Simulation summary

Q: What does rev-vdW-DF2 give for a sheet of BiSb3Se6 (Cm) (2 layers)?
A: The ionization potential (IP) is 5.54 eV.

Task: estimate the PBE result for Al1 As1 In1 Sb1 (110) (P222₁) (8.8 Å thick film).
Answer: ionization potential (IP) 4.91 eV

Task: estimate the LDA result for a 2D sheet of calcium dichloride (CaCl₂) (R3̄m) (1L nanosheet).
Answer: ionization potential (IP) 8.22 eV

Q: What does PBE give for C1 Si3 (112̄0) (P3m1) (8.4 Å thick film)?
A: The ionization potential (IP) is 4.63 eV.

Task: estimate the PW91 result for the (11-20) surface of InGaN2 (R3m) (5.1 Å film).
Answer: ionization potential (IP) 5.02 eV

Q: What does PBEsol give for Pb1 S1 Se1 Zn1 (112̄0) (P3m1) (7.9 Å thick film) (remark: doubtful: the cells may differ in a second way, such as a distortion that only some of them made, so their differences needn't come from the stated change)?
A: The ionization potential (IP) is 5.42 eV.

Task: estimate the r2SCAN+rVV10 result for Al3 As2 Sb1 (112̄0) (P3m1) (4.1 Å thick film).
Answer: ionization potential (IP) 5.75 eV

Q: What does PBEsol give for the (001) surface of GeSi3 (P2/m) (6.7 Å film, hydrogen-capped)?
A: The ionization potential (IP) is 4.58 eV.

Q: What does PBE+D3(BJ) give for a 2D sheet of S1 Se3 Sn2 (Pm) (1L nanosheet) (remark: doubtful)?
A: The ionization potential (IP) is 5.97 eV.

Task: estimate the HSE06@PBE result for a 2D sheet of Pt1 S2 Se2 Sn1 (Pm) (3 layers thick) (remark: doubtful).
Answer: ionization potential (IP) 6.50 eV

Q: What does PW91 give for a 2D sheet of Bi1 Sb1 Sn1 Te4?
A: The ionization potential (IP) is 4.94 eV.

Q: What does optB88-vdW give for a 2D sheet of Br2 Lu1 O2 Sc1 (P4mm) (2 layers thick) (remark: doubtful)?
A: The ionization potential (IP) is 7.73 eV.

Task: estimate the LDA+U result for a 2D sheet of chromium silicon tritelluride (CrSiTe₃).
Answer: ionization potential (IP) 5.29 eV

Task: estimate the PBE result for layered lithium niobite (112̄0) (5.7 Å thick film).
Answer: ionization potential (IP) 2.89 eV

Q: What does HSE06 give for As1 In3 Sb2 (100) (I4̄m2) (4.5 Å thick film)?
A: The ionization potential (IP) is 5.17 eV.

Task: estimate the PBE result for the (11-20) surface of GaAl4As4Sb (R3m) (6.1 Å film).
Answer: ionization potential (IP) 4.97 eV

Task: estimate the RPBE result for a (112̄0) thin film of Al1 Ga2 P2 Sb1 (film thickness ~8 Å, plane indexed on the ordered lattice, As replacing the outermost Sb atoms).
Answer: ionization potential (IP) 5.10 eV

Q: What does rVV10 give for a 2D sheet of Mo1 Se1 Te1 (Pnma) (3 layers thick)?
A: The ionization potential (IP) is 4.99 eV.

Task: estimate the PBEsol result for Al1 Au1 S3 (010) (Cc) (11.3 Å thick film).
Answer: ionization potential (IP) 6.08 eV

Task: estimate the r2SCAN result for Al1 B2 P3 (112̄0) (P3m1) (3.4 Å thick film).
Answer: ionization potential (IP) 5.86 eV

Task: estimate the PBE+D3 result for the (11-20) surface of CsICl2 (R-3m) (12.0 Å film).
Answer: ionization potential (IP) 5.71 eV

Q: What does PBEsol+D3 give for zinc-blende indium monophosphide (110) (12.6 Å thick film)?
A: The ionization potential (IP) is 5.14 eV.
Experimentally, the (110) surface of InP (F-43m) has an ionisation energy of 5.68 eV (single crystal, (110) face, photoelectric threshold).

Task: estimate the SCAN result for a (010) thin film of Al1 Ga2 N1 P2 (thickness ≈ 7 Å, indices referred to the ordered cell).
Answer: ionization potential (IP) 5.79 eV

Q: What does LDA give for the (001) surface plane of zinc tin trioxide (ZnSnO₃) (C2/m) (5.8 Å thick film)?
A: The ionization potential (IP) is 7.94 eV.